Simulation summary

According to r²SCAN+rVV10, tricarbonyl(2,3-dimethylbutadiene)ruthenium adsorbed on amorphous HfO2 with 6.7 F per nm² (1.19 nm² cell) (remark: not checked against measurements; one patch of a glass that a learned potential made; the slab has a lower form) has a molecular adsorption energy (negative if bound) of -1.22 eV.